Simulation summary

r2SCAN predicts that Cu2P (Fm-3m) has a density of 6.50 g/cc, a ΔE vs. competing phases of -24 meV atom⁻¹, a cohesive energy (E_coh) of 3.85 eV atom⁻¹ and a DOS at the Fermi level of 0.38 per eV per atom. As measured, Cu2P (phase not stated) has a density of 6.4 g/cm³.
r2SCAN gives BiO2 (C2/c) a density of 9.34 g/cc, a ΔE vs. competing phases of -1 meV atom⁻¹ and a cohesive energy (E_coh) of 3.75 eV atom⁻¹.